{"compound": "GaIn₃BAs₅", "space_group": "Cm, monoclinic", "method": "MACE-MPA-0 (machine-learned potential)", "formation energy [eV per atom]": -0.07}
{"compound": "TiTa₂Si₂C₅", "space_group": "P3m1, trigonal", "method": "LDA", "formation energy [eV per atom]": -0.05}
{"compound": "CsK3BeBi2", "space_group": "R3m", "method": "PBEsol", "formation energy [eV per atom]": -0.25}
{"compound": "LiZnCl3", "space_group": "Cmc21", "method": "rVV10", "formation energy [eV per atom]": -1.60}
{"compound": "ordered Mg₀.₅Hg₀.₅SnP₂", "space_group": "I4̄, tetragonal", "method": "PBEsol+D3(BJ)", "formation energy [eV per atom]": -0.10}
{"compound": "W-Ru compound WRu₃", "space_group": "Pmm2, orthorhombic", "method": "r2SCAN+SOC", "formation energy [eV per atom]": -0.01}
{"compound": "NaTlCdTe₂ (sodium thallium cadmium telluride)", "space_group": "C2/m, monoclinic", "method": "optB88-vdW", "formation energy [eV per atom]": -0.56}
{"compound": "ZrTi₂AgN (zirconium titanium silver nitride)", "space_group": "P4/mmm, tetragonal", "method": "PET-OMAD-S (machine-learned potential)", "formation energy [eV per atom]": -0.87}